Calculated properties

| Formula | Symmetry | Case | observed | Functional | Remark | Result |
|---|---|---|---|---|---|---|
| the aqueous cleavage of the Si-N bond of Si(OH)2F-NHSiH3 (a cluster model of silicon nitride) by acid hydrolysis with H3O⁺ | - | 3 further explicit waters, etchant at 1 mol/L, associative path | - | r²SCAN-D4/SMD//B3LYP-D4 | this method missed its lab check; ωB97M-V's Si-N barriers are far below those from measured etch rates | Gibbs energy barrier at 25 °C (largest rise from the reactants or any minimum reached first) 46.4 kJ/mol; log10 of the Eyring rate per bond in s⁻¹ (25 °C, 1 mol/L of etchant) 4.7 |
| amorphous SiO2 with 4.1 OH per 100 Å² of surface | - | reaction O-H* + HfCp(OMe)3 → O-Hf(C5H5)(OMe)2* + MeOH (HfCp(OMe)3 = (cyclopentadienyl)trimethoxohafnium), surface cell area 1.45 nm², p = 10 Pa | - | transition-state theory on rev-vdW-DF2//r²SCAN+rVV10 | not checked against measurements; one patch of a glass that a learned potential made; the slab has a lower form | Arrhenius activation energy of desorption of the gaseous product (250 °C) 0.41 eV; log10 of the rate constant of desorption of the gaseous product in s⁻¹ (250 °C) 12.9 |
| RuAl | Pm-3m | Cr on Ru's site at the antiphase boundary on (112), with a shift of 1/2[11-1], after sliding sideways from the ideal structure | - | r²SCAN | not checked against measurements | segregation energy (on the site nearest the fault plane, negative if bound) -0.490 eV |
| H-covered GaP(001)-2×2 | - | reaction Al(CH3)3(g) + H* → Al(CH3)2* + CH4(g) (exchange with a surface group; the molecule's C atom bonds to the surface group's H atom, and the rest of the molecule stays on the surface) at a surface P atom, one H on each dimer, 1.18 nm² cell | - | transition-state theory on RPBE//r²SCAN+rVV10 | not checked against measurements | log10 of the rate of crossing the barrier in s⁻¹ (from the gas at 1 Torr, per free site, 400 °C) -4.5; log10 of the rate of crossing the barrier in s⁻¹ (from the gas at 1 Torr, per free site, 550 °C) -3.6; log10 of the rate of crossing the barrier in s⁻¹ (from the gas at 1 Torr, per free site, 700 °C) -3.0 |
| O_i near the a-Al2O3/a-InGa3Zn2O8 interface | - | 0.9 Å into the amorphous InGa3Zn2O8 from interface 2, bonded to 1 Al + 1 In + 1 O at charge +2, bonded to 1 Ga + 1 In + 1 Zn at charge -2 | - | HSE | one site in one model; not converged with the cell's size; this method missed its lab check | effective correlation energy U (charge +1) -0.34 eV |
| bare Ru(0001) | - | reaction Ru(tmm)(CO)3 → Ru(tmm)(CO)2* + CO* (Ru(tmm)(CO)3 = tricarbonyl(trimethylenemethane)ruthenium) at a full inhibitor layer of C6H6 (bound by C6H6 → C6H6*; 2.5 per nm²), 1.57 nm² cell | - | r²SCAN+rVV10 | includes a rearrangement of the surface; the inhibitors move aside, over an unknown barrier | reacting Ru-C distance at the transition state (shorter of two) 1.90 Å; reacting Ru-C distance at the transition state (longer of two) 2.45 Å; reacting Ru-Ru distance at the transition state 3.15 Å |
| a-InGaZnO4 at a low density of 4.75 g/cm³ | - | In atom (bonded to 5 O; to 6 O without the defect; 2.62 Å from the defect) at an O vacancy holding one H (charge -1; as H on metal; the missing O was bonded to 2 In, 1 Ga and 1 Zn; nearest metals Ga at 1.7 Å, Zn at 2.6 Å, In at 2.6 Å, In at 3.0 Å and Zn at 3.4 Å) | - | HSE06 on r²SCAN geometries | such values missed their lab check, which had only other elements; a learned potential made the glass; it may ionize in a larger cell; metals trap two of the electrons, and in HSE06 such forms are almost never as stable as charge +1; includes a lasting rearrangement of the glass | quadrupole coupling C_Q of ¹¹⁵In 265 MHz |
| interstitial O2 molecule in a-InGaZnO of composition In:Ga:Zn = 4:2:3 | - | at a site beside a void where it rests at charge -1 as a superoxide ion, with O bonded to Zn at 2.10 Å, Zn at 2.17 Å, and O bonded to Zn at 2.05 Å, Zn at 2.48 Å | - | HSE06 (relaxed in HSE06) | a learned potential made the glass; not checked against measurements, and a related check on crystals missed; one site in one model; includes a lasting rearrangement of the glass | transition level below conduction band (-1/-2) 0.27 eV |
| face-centred cubic rhodium (111) surface carrying one nitrogen adatom per surface cell | - | cell cross-section parallel to the surface: 100 Å² | - | r²SCAN + Boltzmann transport | this method missed its lab check | diffuseness 1 - p of electron scattering (share of drift momentum lost, 0 if specular) 0.790; added resistivity times thickness per surface of a thick film 4.10 μΩ cm nm; diffuse-scattering cross-section per defect 15.6 Å²; rise in resistivity times thickness over the clean surface's, scaled to one defect per nm² 0.81 μΩ cm nm |
| gas-phase reaction AlMe2(NEt2) → AlMe2(NHEt) + C2H4 | - | - | - | PBE0-D3(BJ) | - | magnitude of the transition state's imaginary frequency 1197 cm-1; C-H distance in the transition state (breaking bond) 1.657 Å; N-C distance in the transition state (breaking bond) 1.530 Å; N-H distance in the transition state (forming bond) 1.172 Å |
| amorphous SiOC (9 at.% C, no H, modeled as Si42C10O64) | - | reaction Si-O + HF → Si-F + H-O of one molecule with one Si-O bond, single typical site: bond length 1.61 Å, Si under attack with 4 O neighbors, departing O with 2 Si neighbors and a bond angle of 122° | - | r²SCAN+rVV10 | this method missed its lab check on reaction energies; the glass is a bond-switching model; the attacked bond doesn't fully break | free energy of reaction (each gas at 1 bar, 25 °C) 0.58 eV; free energy of reaction (each gas at 1 bar, 400 °C) 1.14 eV; free energy of reaction (each gas at 1 bar, 900 °C) 1.85 eV |
| cyclic surface species [CH2CH2CH2CH2CH2CH2] on the Si termination of Mo3Si(110) | - | - | - | rev-vdW-DF2 | this method missed its lab check on binding energies | harmonic free energy of adsorption at 10 Pa (200 °C) 0.60 eV; harmonic free energy of adsorption at 10 Pa (300 °C) 0.82 eV; harmonic free energy of adsorption at 10 Pa (400 °C) 1.05 eV |
| 2H-WSe2 | P63/mmc | interstitial Cr | - | DD-RSH-CAM | a lower state may be missing; a less sure level; a charge may not be stable; this method missed its lab check on levels | zero phonon line (electron capture at charge +2) 1.26 eV; relaxation energy (electron capture at charge +2) 0.06 eV; emission peak if radiative (electron capture at charge +2) 1.20 eV; emission width at 300 K (electron capture at charge +2) 0.13 eV |
| zinc-blende ZnS | - | copper dopant on a zinc site (Cu_Zn), ground-state configuration in each charge state | ZnS (zinc blende, F-43m): defect level above the valence band = 1.2 eV (for Cu, acceptor) | DD-r²SCAN | not checked against measurements | transition level above valence band (0/-1) 1.35 eV; pressure coefficient of the transition level's height above the valence band (0/-1) -12 meV/GPa; pressure coefficient of the transition level's depth below the conduction band (0/-1) 73 meV/GPa |
| alpha-Al2O3 | R-3c, no. 167 | carbon dopant on an aluminum site (C_Al), uncharged, unpaired electrons: 1, C shifted off its ideal site, 1E20 defects per cm³, mean over directions | - | PBEsol (partly with r²SCAN force constants) + T-matrix and Boltzmann transport | the same calculation in r2SCAN missed its lab check; leaves out scattering by the defect's spin or reorientation | lattice thermal conductivity at 200 K 54.0 W/(m K); lattice thermal conductivity at 400 K 22.1 W/(m K); lattice thermal conductivity at 600 K 14.6 W/(m K) |
| amorphous In-Zn oxide (In:Zn = 5:1) | - | O atom (of a hydroxyl; neighbours Zn at 2.06 Å (which has 4 O), In at 2.23 Å (6 O), In at 2.28 Å (5 O); H at 0.982 Å; 0.98 Å from the defect) at interstitial H (charge +1; as a hydroxyl; nearest metals In at 2.4 Å, Zn at 2.5 Å, In at 2.6 Å, Zn at 2.9 Å and In at 3.2 Å) | - | r²SCAN | not checked against measurements; a learned potential made the glass; without the cell's charged background, about 0.2 eV higher per unit of positive charge; with the core hole its sign may differ | initial-state O 1s binding-energy shift (relative to its element's mean in the defect-free film) 1.08 eV; initial-state O 1s binding-energy shift (relative to the same atom without the defect) 1.19 eV |
| Nb2AlC MAX phase | P63/mmc | r2SCAN structure | - | r²SCAN+SOC + Boltzmann transport with a constant mean free path | not checked against measurements | transverse orbital magnetoresistance Δρ/ρ (averaged over three axes, with field times mean free path at 100 T nm) 1.1 %; transverse orbital magnetoresistance Δρ/ρ (averaged over three axes, with field times mean free path at 1000 T nm) 45 %; longitudinal orbital magnetoresistance Δρ/ρ (averaged over three axes, with field times mean free path at 100 T nm) 0.41 %; longitudinal orbital magnetoresistance Δρ/ρ (averaged over three axes, with field times mean free path at 1000 T nm) 11 % |
| RuSb | Pnma, no. 62 | - | - | r²SCAN+SOC | not checked against measurements | squared Drude plasma energy (along a) 9.01 eV²; squared Drude plasma energy (along b) 19.6 eV²; squared Drude plasma energy (along c) 11.7 eV² |
| monoclinic HfO2 | - | ruthenium interstitial defect (Ru_i), N↑ − N↓ equivalent to 2 μB at q = +2 and 1 μB at q = +1 | - | DD-r²SCAN | the spin is unsure; such values missed their lab check | relaxation energy (charge +2, from the geometry of charge +1) 0.91 eV; Huang Rhys factor (charge +2, from the geometry of charge +1) 19; effective phonon energy (charge +2, along the +2/+1 configuration coordinate) 41 meV; relaxation energy (charge +1, from the geometry of charge +2) 0.90 eV; Huang Rhys factor (charge +1, from the geometry of charge +2) 19; effective phonon energy (charge +1, along the +2/+1 configuration coordinate) 40 meV |
| amorphous mixed oxide of indium, gallium and zinc in the atomic proportions 1:3:6 | - | O atom (neighbours Ga at 1.84 Å (which has 4 O), Zn at 1.94 Å (5 O), Zn at 2.31 Å (5 O), In at 2.34 Å (6 O)), undefected host, quenched structure no. 1 | - | r²SCAN ΔSCF | not checked against measurements; a learned potential made the glass | core-level O 1s binding-energy shift (relative to its element's mean in the defect-free film) -0.08 eV |
| near-interface oxygen vacancy in a-Al2O3/a-InGaZn4O7 | - | 0.7 Å from interface 1 in a-Al2O3, coordinated by 2 Al and 1 Zn | - | HISS | one site in one model; shallow levels aren't counted; includes a wider rearrangement of the stack; a lower structure may be missing | stable charge across the gap of amorphous InGaZn4O7 2 e |
| the gas-phase dissociation Si(SiH3)3 → Si(SiH3)2 + SiH3 | - | - | - | B2GP-PLYP-D3(BJ)//ωB97X-D3(BJ) | not checked against measurements | bond dissociation energy at 0 K 2.72 eV |
| nitrided GeO2 layer on (001)-oriented Ge | - | Ge atom (bonded to 2 O at 1.78 Å and 2 Ge at 2.42 to 2.46 Å; 1.0 Å into the Ge from the interface) in a stack | - | PBEsol ΔSCF on HSE06 geometries | atoms' shifts narrowly missed their lab check; one small model of the interface | core-level Ge 2p binding-energy shift (relative to the mean line inside the Ge) 0.80 eV; initial-state part of the Ge 2p shift (relative to the mean line inside the Ge) 0.18 eV; final-state (screening) part of the Ge 2p shift (relative to the mean line inside the Ge) 0.62 eV |
| one Pb atom on free-standing graphene with a four-atom vacancy (one C plus its three nearest neighbours removed) whose 6 rim atoms each carry one H | - | - | - | r²SCAN+rVV10 | not checked against measurements | barrier to pass through the sheet from where it lands 1.68 eV |
| the gas-phase ion-pair formation e⁻ + WO2I → WO2⁺ + I⁻ + e⁻ | - | - | - | r²SCAN-D4//ωB97X-D3(BJ) | not checked against measurements | thermochemical threshold energy at 0 K 9.26 eV |
| β-Si3N4(0001) with 6.0 NH2 and 6.0 NH per nm², in which Cl has replaced 0.7 NH2 per nm² | - | reaction NH2(surface) + 1/2 Cl2(g) → Cl(surface) + 1/2 N2(g) + H2(g), simulation cell with a 1.50 nm² cross-section parallel to the surface | - | RPBE//r²SCAN+rVV10 | not checked against measurements | mean reaction energy (from zero up to this coverage) -0.59 eV |
| H2* dissociation to 2 H* on Mo(321) pre-covered with 13.5 H atoms/nm² | - | 1.11 nm² of surface per periodic cell | - | harmonic transition-state theory on optB88-vdW//rev-vdW-DF2 | the same calculation in rev-vdW-DF2 missed its lab check on clean surfaces' barriers | log10 of the forward rate constant in s⁻¹ (200 °C) 12.4; log10 of the forward rate constant in s⁻¹ (300 °C) 12.5; log10 of the forward rate constant in s⁻¹ (400 °C) 12.6; log10 of the backward rate constant in s⁻¹ (300 °C, per site at unit coverages) 7.6; log10 of the reaction probability per collision from the gas (300 °C, if the layer doesn't block it) -1.6 |
| amorphous Y2O3 film on amorphous SiO2 | - | O atom (bonded to 2 Si at 1.63 to 1.71 Å and 1 Y at 2.41 Å; 1.2 Å into the amorphous SiO2 from the interface) in a stack | - | HSE06 ΔSCF | atoms' shifts narrowly missed their lab check; one small model of the interface; includes this model's interface dipole | core-level O 1s binding-energy shift (relative to the mean line inside the amorphous Y2O3) 3.03 eV |
| bare m-ZrO2(-111) with adsorbed CF4 | - | molecularly adsorbed at 0.75 per nm² | - | HSE06-D3//r²SCAN+rVV10 | not checked against measurements | adsorption energy (negative if bound) -0.29 eV |
| GaAs | F-43m, no. 216 | As-core undissociated 60° dislocation with Mg on the Ga site,, Burgers vector 1/2⟨110⟩, line along ⟨110⟩, glide plane (111), core structure: glide set, with a 5/7 ring and a single period, one defect per 16.0 Å of line | - | r²SCAN | not checked against measurements; includes the potential of a charged line, which depends on the cell | transition level above the bulk valence band (+1/-1, at the core) 0.27 eV |
| the gas-phase dissociative ionization e⁻ + IrI(CO)3 → IrI(CO)2⁺ + CO + 2 e⁻ | - | - | - | PBE0-D3(BJ)//ωB97X-D3(BJ) | not checked against measurements | thermochemical threshold energy at 0 K 10.63 eV |
| wurtzite GaN | P6_3mc, no. 186 | oxygen-fluorine pair (O_N–F_i), charge +1, spin 1/2, about C1 symmetry, nucleus: O with 4 Ga at 1.94 to 2.14 Å, part of the defect, 3.91 Å from the atom with the most spin | - | HSE | this charge is never the stable one | principal ¹⁷O hyperfine value (smallest in size) -0.41 MHz; principal ¹⁷O hyperfine value (middle in size) 0.65 MHz; principal ¹⁷O hyperfine value (largest in size) 0.74 MHz; core-polarization part of the isotropic ¹⁷O hyperfine coupling 0.16 MHz |